First-principles data

1. c-BN, nearest-neighbor C_N–O_N pair, charge 0, Cs symmetry, atom: the defect's C, with 4 B as neighbours: RPBE at r2SCAN's lattice Einstein frequency along the stiffest axis (all other atoms fixed) 1041 cm^-1
2. single Ni adatom at an A step (with a square microfacet) of Os(0001): RPBE (remark: the same calculation in r2SCAN+rVV10 missed its lab check on metal adatoms) adatom binding energy at the foot of the step, relative to the free atom (negative if bound) -4.756 eV
3. Re (space group P6₃/mmc), freestanding NW (wire axis ∥ [0001], D = 1 nm), 24 atoms per unit cell, T = 300 K, transport along the wire axis: r²SCAN (remark: not checked against measurements) ballistic conductance for a Fermi level shift of -0.2 eV 11.4 G₀, ballistic conductance for a Fermi level shift of -0.1 eV 11.5 G₀, ballistic conductance for a Fermi level shift of +0.1 eV 13.0 G₀, ballistic conductance for a Fermi level shift of +0.2 eV 9.47 G₀
4. monoclinic ZrO₂ (space group P2₁/c), nearest-neighbor Si_Zr–Oᵢ pair, charge -1, spin 1/2, about C1 symmetry, nucleus: Zr with 8 O at 2.07 to 2.40 Å, 2.26 Å from the atom with the most spin: HSE (remark: this charge is never the stable one) CQ(⁹¹Zr) 19.4 MHz, ηQ 0.54, Voronoi spin population of the atom -0.011 electrons, PAW-sphere s spin population of the atom -0.002 electrons, p-projected spin magnetization within the atom's PAW sphere -0.001 electrons, d-orbital spin population in the atom's PAW sphere -0.007 electrons
5. otherwise H-covered Si(001)-2×1 with unrebonded SB steps, reaction Ga(CH3)3(g) → Ga(CH3)2* + CH3* (dissociative adsorption) at two neighbouring atoms of a step's edge (bare Si and bare Si), 4.73 nm² cell: rev-vdW-DF2//r2SCAN+rVV10 (remark: not checked against measurements; its electronic state is in doubt) ΔE_ads before reaction (negative if bound) -0.44 eV
6. bare bixbyite Y2O3(111), etch step CH3Cl(g) → CH3 (on 1 O) + Cl (on 3 Y) (CH3Cl breaking its C-Cl bond), 1.94 nm² cell: r2SCAN+rVV10 slab HOMO energy vs. vacuum before the reaction step -5.72 eV, lowest unoccupied orbital energy of the initial slab on the absolute vacuum scale -2.22 eV, transition-state shift in the cell's outward dipole moment, referenced to the surface before the step 0.27 e Å
7. ZnGaInO₄ (space group P2/m), nearest-neighbor N_O–V_In pair, Ga and Zn ordered in rows, charge -1, spin 1/2, on the In site with 6 O at a mean 2.19 Å and the O site with 1 Ga and 3 In at a mean 2.15 Å, about C1 symmetry: PBEsol on HSE06 geometries (remark: this charge is never the stable one) total spin population on the Ga atoms 0.00 electrons, total spin population on the In atoms 0.01 electrons, total spin population on the N atoms 0.63 electrons, total spin population on the O atoms 0.35 electrons, total spin population on the Zn atoms 0.01 electrons
8. amorphous Ga-Zn oxide (Ga:Zn = 1:1), Zn atom (bonded to 4 O; 3.19 Å from the defect) at an O vacancy (charge +2; the missing O was bonded to 1 Ga and 2 Zn; nearest metals Ga at 2.3 Å, Zn at 2.4 Å, Zn at 2.9 Å, Ga at 2.9 Å and Ga at 3.1 Å): r²SCAN (remark: such values missed their lab check; a learned potential made the glass) ⁶⁷Zn NMR quadrupolar coupling parameter C_Q 10.6 MHz, asymmetry parameter η of the electric field gradient tensor 0.65
9. isolated S atom on pristine W₂N(001) (tetragonal, prototype β-Mo₂N): r2SCAN+rVV10 (remark: this method missed its lab check on barriers; the slab's magnetism may be an artefact; the surface is metastable, as it has a lower form) lowest hopping diffusion barrier 1.271 eV, second-lowest directional hopping barrier for surface diffusion 1.663 eV
10. As vacancy near the interface of pseudomorphic Al₀.₂₅Ga₀.₇₅As on GaAs(001), 3.5 Å into the GaAs from interface 1, at a site bonded to 4 Ga, Fermi level at the VBM of GaAs, against grey As: HISS (remark: one site in one model; the defect moves or rebonds away from this site; not converged with the cell's size; not checked against measurements) defect formation energy in charge state -2 6.53 eV, defect formation energy in charge state -3 7.34 eV
11. near-interfacial O-DB (backed by 2 Hf, H added) in the amorphous HfO₂/1L-WS₂ stack, depth in a-HfO₂ = 1.4 Å, relative to interface 2: HISS (remark: one site in one model; shallow levels aren't counted; a lower structure may be missing) stable charge state q for all Fermi levels in the gap of the WS₂ monolayer 0.00 e
12. OH-covered a-HfO₂ with 6.7 OH sites per nm², reaction O-ZrCl3* + H2O → O-ZrCl2(OH)* + HCl (co-reactant's ligand exchange; following O-H* + ZrCl4 → O-ZrCl3* + HCl; the grafted Zr is bonded to one O and one OH of the surface), lateral cell size 1.19 nm²: HSE06-D3(BJ)//r2SCAN+rVV10 (remark: one patch of a glass that a learned potential made) computed band gap of the thin slab before the reaction step (surface states included) 5.03 eV, slab HOMO energy vs. vacuum before reaction -7.66 eV, position of the initial slab's lowest empty electronic state relative to E_vac -2.63 eV, computed thin-slab band gap including surface states after the reaction and removal of any gaseous product 5.35 eV, energy of the slab's highest occupied state with respect to vacuum after reaction and desorption of any gaseous byproduct -6.83 eV, vacuum-referenced LUMO level of the slab after the step and desorption of any gaseous product -1.49 eV
13. α-In₂Se₃-type AlGaSe₃ monolayer ordered Se-Al-Se-Ga-Se upward, polar AbBaC arrangement at its own equilibrium lattice, where the polar form has its tetrahedrally coordinated metal below: r²SCAN (remark: not checked against measurements) energy relative to the polar form -5.44 meV per 5-atom cell
14. antiferrodistortive TiSrO₃, Os_Ti center, total magnetic moment 0 μB for q = +4 and 1 μB for q = +3: HISS (remark: an unsure charge correction; depends on the cell's size; may include a distortion of the host itself; such values missed their lab check) Eem for electron capture at q = +4 (vertical, if radiative) 2.40 eV, vertical hole photoionization energy of the defect in charge state +4 1.65 eV
15. OH on Si-terminated tetragonal WSi₂(112) in the presence of preadsorbed oxygen (12.9 × 10¹⁴ atoms/cm²), lateral cell area: 1.24 nm²: RPBE//rev-vdW-DF2 (remark: the same calculation in rev-vdW-DF2 missed its lab check on clean surfaces; the surface itself rearranges; the layer rearranges into a higher form than its reference, and a lower one may exist; may include a further rebuilding of the surface) formation energy relative to H₂O(g) and H₂(g) -1.22 eV, coverage-induced change in adsorption energy from the clean surface (positive if weaker) -0.07 eV
16. the reaction Zn(C2H5)2* → Zn(C2H5)* + C2H5* on Mo(110) precovered with 5.3 I per nm², 1.12 nm² cell: RPBE//rev-vdW-DF2 ETS − E(gas-phase reactant) 0.99 eV, transition-state destabilisation relative to the clean surface, both energies referenced to the gas (positive = less stable) 1.52 eV
17. bare Ir(111), band of the antisymmetric C-H stretch of CH3 bonded to Ir (2 modes per cell) at the reacting site after the step GaMe3 → GaMe2* + Me*, 1.0 nm² cell: r2SCAN+rVV10 (remark: such values missed their lab check in r2SCAN+rVV10; the product may have lower forms) intensity-weighted ⟨ν̃_harm⟩ 3091 cm^-1, Morse estimate of the anharmonic vibrational wave number 2958 cm^-1, harmonic wavenumber with deuterium substituted for hydrogen 2289 cm^-1
18. amorphous InZnO_x (In/Zn = 1/5), Zn atom (bonded to 4 O; to 5 O without the defect; 2.56 Å from the defect) at an O vacancy holding one H (charge +1; as H on metal; the missing O was bonded to 4 Zn; nearest metals Zn at 1.9 Å, Zn at 1.9 Å, Zn at 2.1 Å, Zn at 2.6 Å and Zn at 3.2 Å): r²SCAN (remark: not checked against measurements; a learned potential made the glass; without the cell's charged background, about 0.2 eV higher per unit of positive charge; with the core hole its sign may differ) Zn 1s XPS binding energy shift (initial-state approximation) referenced to the mean of all Zn sites in the defect-free film 0.49 eV, initial-state ΔBE(Zn 1s) vs. the same atom without the defect 0.59 eV
19. SiCl₄ adsorbed on Si-terminated Mo₃Si(110) precovered with 4.4 Cl per nm², lateral cell area: 1.35 nm²: optB88-vdW//rev-vdW-DF2 (remark: the same calculation in rev-vdW-DF2 missed its lab check on clean surfaces) Ead (negative = bound) -0.65 eV
20. a-InGaZnO (In:Ga:Zn = 1:1:2), Zn atom (bonded to 4 O; 2.52 Å from the defect) at interstitial H (charge -1; as a hydroxyl; nearest metals Zn at 2.5 Å, Ga at 2.5 Å, Zn at 2.6 Å, Ga at 2.7 Å and Zn at 2.8 Å): HSE06 on r2SCAN geometries (remark: such values missed their lab check; a learned potential made the glass; metals trap two of the electrons, and in HSE06 such forms are almost never as stable as charge +1; includes a lasting rearrangement of the glass) ⁶⁷Zn NMR quadrupolar coupling parameter C_Q 12.5 MHz
21. Al vacancy near the interface of Si₃N₄ on polar Al₀.₂₅Ga₀.₇₅N surfaces, site 3.2 Å inside Al₀.₂₅Ga₀.₇₅N from interface 1, where the metal face (0001) of Al₀.₂₅Ga₀.₇₅N meets Si₃N₄, with 4 N nearest neighbours: HSE (remark: one site in one model) spin-only total magnetic moment of the supercell, charge state 0 3 μ_B, d_min(N–N) across the vacancy, q = 0 3.45 Å, largest atomic Hirshfeld spin population, on N, charge state 0 0.74 μ_B
22. non-crystalline MgSiO₃, one He atom, at one cell's bottleneck, in a ring of 2 Mg, 3 Si and 5 O atoms, centred 1.75 Å from the nearest atom of the undisturbed glass, closest contact He to O 2.10 Å: rev-vdW-DF2 on r2SCAN+rVV10 geometries (remark: not checked against measurements; a learned potential made the glass) Ea for permeation (highest transition state on the easiest route through the glass vs. the free gas) 1.19 eV, diffusion activation energy ED (maximum along the most favourable pathway through the glass, measured from the most stable site) 1.06 eV
23. polar orthorhombic (Pca21) ZrO2 with Si on 3.12% of the cation sites and Ce on 3.12% of the cation sites, stress-free, one quasi-random Zr30SiCeO64 cell, uniform polarization reversal through the tetragonal structure: r²SCAN (remark: not checked against measurements) energy of the polarization-reversed state with respect to the starting state, for a fixed dopant arrangement -12.8 meV per formula unit, ferroelectric polarization Ps along c, half of the total reversal 2P_s 39.0 μC cm⁻²
24. SiCl₄* → SiCl₃* + Cl* over RuSi(110) in the CsCl structure type, Ru/Si-terminated, carrying 3.1 PF₃/nm², lateral cell area: 0.97 nm²: optB88-vdW//rev-vdW-DF2 (remark: the same calculation in rev-vdW-DF2 missed its lab check on clean surfaces' barriers; DFT didn't follow the whole path) transition-state energy relative to the adsorbed reactant 1.02 eV, ETS − E(gas-phase reactant) 0.42 eV
25. one additional Rh atom in an amorphous borosilicate network with four B atoms per 15 Si atoms, charge state q = 0, lowest-energy site per supercell, averaged over supercells: r²SCAN (remark: the glass is a bond-switching model) Bader charge of Rh 0.22 e, total spin magnetic moment 1 μ_B
26. polar orthorhombic (Pca21) Hf₀.₅Zr₀.₅O₂ with Ge on 3.12% of the cation sites and Ti on 3.12% of the cation sites, zero stress, one Hf₁₅Zr₁₅GeTiO₆₄ SQS supercell, coherent switching path through the t-phase: r²SCAN (remark: not checked against measurements) polarisation switching barrier 37.7 meV per formula unit, energy of the polarization-reversed state with respect to the starting state, for a fixed dopant arrangement 3.9 meV per formula unit, ferroelectric polarization Ps along c, half of the total reversal 2P_s 46.4 μC cm⁻²
27. gas-phase dissociation Pt(OH)(dmap)⁻ → Pt(dmap) + OH⁻, dmap: 1-dimethylamino-2-propoxo: ωB97M-V//ωB97X-D3(BJ) (remark: not checked against measurements) 0 K dissociation energy 3.34 eV
28. a-InGaZnO (In:Ga:Zn = 2:3:1), O atom (bonded to 2 In and 2 Ga; to 1 In and 2 Ga without the defect; 3.42 Å from the defect) at an O vacancy (charge +2; the missing O was bonded to 1 In and 2 Ga; nearest metals Ga at 2.0 Å, In at 2.0 Å, Ga at 3.0 Å, Ga at 3.1 Å and Ga at 3.5 Å): r²SCAN (remark: not checked against measurements; a learned potential made the glass; without the cell's charged background, about 0.2 eV higher per unit of positive charge; with the core hole its sign may differ) O 1s XPS binding energy shift (initial-state approximation) referenced to the mean of all O sites in the defect-free film 0.37 eV, initial-state ΔBE(O 1s) vs. the same atom without the defect 0.04 eV
29. TaN (space group P6̄m2), freestanding 1.3 nm thick membrane with (0001) surface orientation, made, 9 atomic layers, Ta-terminated on both sides, ordered O adlayer of 6.7 atoms/nm² on the top surface, T = 300 K, transport along [112̄0]: PBEsol on rescaled r2SCAN geometries (remark: not checked against measurements; a slightly lower magnetic state may exist) conductance per unit width in the ballistic limit (Fermi energy shifted by -0.2 eV) 9.04 G₀/nm, conductance per unit width in the ballistic limit (Fermi energy shifted by -0.1 eV) 8.69 G₀/nm, conductance per unit width in the ballistic limit (Fermi energy shifted by +0.1 eV) 6.65 G₀/nm, conductance per unit width in the ballistic limit (Fermi energy shifted by +0.2 eV) 5.53 G₀/nm
30. MgO (space group Fm3̄m), nearest-neighbor Li_Mg–N_O pair, charge 0, spin 1, about C2v symmetry, nucleus: N with 5 Mg at 2.19 to 2.25 Å and 1 Li at 2.28 Å, part of the defect and with the most spin: HSE p-projected spin magnetization within the atom's PAW sphere 1.057 electrons
31. amorphous InGaO_x (In/Ga = 3/1), O atom (bonded to 3 In at 2.02 to 2.09 Å), quenched structure 7, no defects: HSE06 on r2SCAN geometries (remark: such values missed their lab check; a learned potential made the glass) ¹⁷O quadrupole coupling constant (C_Q) 5.81 MHz
32. the reaction Hf(CH3O)(MeCp)(CH3)* → Hf(MeCp)(CH3)* + CH3O* on Hf/N-terminated HfN(100): rev-vdW-DF2 (remark: this method missed its lab check) transition-state energy relative to the adsorbed reactant 1.20 eV